{"compound": "orthorhombic TaPt5", "space_group": "Cmmm, #65", "method": "HSE06 hybrid DFT", "softest optical mode frequency at q = 0 (negative if unstable) [cm⁻¹]": 95.43}